- dissociative electron capture by gaseous GaHCl₂ to give GaCl₂ + H⁻: B2GP-PLYP-D3(BJ)//ωB97X-D3(BJ) (remark: not checked against measurements) thermodynamic threshold (T = 0 K) 2.70 eV
- O_i in low-density a-InGaZnO₄ (ρ = 4.75 g/cm³), at a site where it rests at charge 0 as a peroxide ion, with O bonded to Ga at 1.90 Å, In at 2.28 Å, and O bonded to Zn at 2.15 Å, In at 2.25 Å, In at 2.26 Å: hybrid DFT (HSE06) (remark: a learned potential made the glass; not checked against measurements, and a related check on crystals missed; a single hole may be bound too weakly; one site in one model; includes a lasting rearrangement of the glass) effective electron correlation energy (U) -0.80 eV
- SiZr₃ (space group P4₂/n, #86): RPBE//rev-vdW-DF2 ΔHf(298 K), harmonic approximation -0.566 eV/atom
- Si3Ge (P-4m2) with In on 2.08% of the Si sites (7.5×10²⁰ cm⁻³), ordered alloy, periodic array of neutral dopants, site beside 2 Si and 2 Ge, at the undoped r2SCAN lattice, site symmetry mm2, no spin-orbit coupling: DFT (r2SCAN) (remark: not checked against measurements; another form is close in energy, and other methods may prefer it) energy of the conduction valley at 0.33 of the way from Γ to Z relative to the band edge (undoped host) 0.189 eV, change on doping in the energy of the conduction valley at 0.33 of the way from Γ to Z relative to the band edge 0.008 eV
- VRh (space group P4/mmm), r2SCAN structure: r2SCAN + Boltzmann transport with a constant relaxation time (remark: this method missed its lab check on Hall coefficients for a constant mean free path; the lattice has imaginary phonons at 295 K in one or more functionals) ordinary Hall effect (OHE) coefficient in a weak a-axis magnetic field at 295 K (negative for electrons) 1.47 ×10⁻¹⁰ m³/C, weak-field ordinary Hall constant at 295 K for a c-axis field (positive if hole-like) 1.23 ×10⁻¹⁰ m³/C, ordinary Hall effect (OHE) coefficient averaged over orientations at 295 K (weak field, negative for electrons) 1.39 ×10⁻¹⁰ m³/C
- CH₂N(CH₂)NH₂* dissociation into CH₂NCH₂* and NH₂* on Ir(111): rev-vdW-DF2 (remark: this method missed its lab check) intrinsic activation energy of the surface step, from the adsorbed reactant 1.18 eV
- am-In₂O₃, In atom (bonded to 5 O; to 6 O without the defect; 2.71 Å from the defect) at interstitial H (charge -1; as a hydroxyl; nearest metals In at 2.6 Å, In at 2.7 Å, In at 2.8 Å, In at 2.8 Å and In at 3.1 Å): DFT (r2SCAN) (remark: not checked against measurements; a learned potential made the glass; it may ionize in a larger cell; metals trap two of the electrons, and in HSE06 such forms are almost never as stable as charge +1; includes a lasting rearrangement of the glass; without the cell's charged background, about 0.2 eV higher per unit of positive charge; with the core hole its sign may differ) initial-state In 1s core-level binding energy shift relative to the In average in the defect-free film 0.37 eV, initial-state In 1s core-level binding energy shift relative to the same atom in the defect-free structure 0.36 eV
- reaction of adsorbed N(CH₃)₂ with adsorbed N₂H₄ to form adsorbed HN(CH₃)₂ and NH₂NH on Mo(321): r2SCAN+rVV10//rev-vdW-DF2 (remark: not checked against measurements) energy change of the surface reaction, each species adsorbed on its own 0.10 eV
- organosilicate glass (SiCOH) with CH3/Si = 1/3 (Si₃₀C₁₀O₅₅H₃₀ model), one NH3 molecule, energetically preferred site in one glass model, centered 2.63 Å from the nearest atom of the unperturbed network, closest approach H–O at 2.51 Å: rev-vdW-DF2 on r2SCAN+rVV10 geometries (remark: not checked against measurements; the glass is a bond-switching model) binding energy of the dissolved species in the host (free gas as zero, negative if bound) -0.41 eV
- gaseous Pd(allyl), name: (allyl)palladium: CCSD(T)//ωB97X-D3(BJ) (remark: not checked against measurements) first vertical ionization energy 6.37 eV, AIE 6.24 eV, adiabatic electron affinity (rearranged anion) 1.09 eV, anion VDE (rearranged anion structure) 1.37 eV
- vacancy-compensated Ca-doped Pca2₁ Hf₀.₅Zr₀.₅O₂, Ca on 3.12% of cation sites and vacancies on 1.56% of O sites, ε = -3% (biaxial), (111) film, Zr₁₆Hf₁₅CaO₆₃ SQS supercell, uniform P reversal along the tetragonal-mediated path: DFT (PBEsol) (remark: not checked against measurements) barrier height for polarization switching 32.9 meV per formula unit, energy difference between the reversed and initial states at fixed dopant positions 26.0 meV per formula unit, switched charge density along c divided by two (Ps) 52.0 μC/cm²
- (0001)-oriented α-quartz (SiO₂) with surface fluorine at an areal density of 9.7 atoms/nm², etch step (*O)2SiF2 + CF2(g) → (*O)SiF2-CF2-*O (CF2 inserting into the Si-O back bond), 1.44 nm² surface cell: r2SCAN+rVV10 (remark: one edge is a state of the slab's back) slab HOMO energy vs. vacuum before the reaction step -9.36 eV, slab conduction band minimum (CBM) including surface states, relative to vacuum, before reaction -2.79 eV
- aqueous cleavage of the Si-O bond of Si-OH at a corner of the cage Si4O6, whose other corners bear H (a cluster model of SiO2) by H3PO4, 3 added explicit waters, c(etchant) = 1 mol/L, along the associative path: B3LYP-D4/C-PCM (remark: this method missed its lab check) Gibbs free energy increase at 25 °C between the two points that define the ωB97M-V barrier 31.7 kJ mol⁻¹
- Sn in place of one Ni atom 1.7 Å below the Ni/Si-terminated NiSi(111) surface, axes b < a < c, Sn relaxes off the site: r2SCAN+rVV10 on rescaled rev-vdW-DF2 geometries (remark: the same calculation in rev-vdW-DF2 missed its lab check on pure metals; metastable, as the impurity lies over 1 eV lower away from the site) substitution energy (Sn taken from solid α-Sn, Ni returned to ferromagnetic solid Ni) 2.85 eV
- N dangling bond (backed by three Ga) near the interface of Si₃N₄ on the polar faces of GaN, 0.8 Å into the GaN from interface 2, the N face, (000-1), of GaN against Si3N4, total charge 0, reaction: N-H + H′2 → N-H′ + HH′: r2SCAN+rVV10 (remark: one path at one site in one model; more than one step, with one saddle converged; not checked against measurements) activation barrier in the forward direction 1.74 eV, reverse barrier 1.74 eV
- Cu₂O(100) with bridging OH at an areal density of 5.6/nm², standing in for copper's native oxide, reaction [C5H7O2]* + MoCl5 → Cl* + [C5H7O2]MoCl4* at a full inhibitor layer of acetylacetone (enol) (bound by Hacac + OH* → C5H7O2* + H2O; 2.8 per nm²), less one molecule per cell,, at a gas pressure of 10 Pa, in a 1.43 nm² simulation cell: transition-state theory on HSE06-D3(BJ)//r2SCAN+rVV10 (remark: not checked against measurements; its electronic state is in doubt; with estimated vibrations) log10(k/s⁻¹) from the adsorbed state at 400 °C 1.1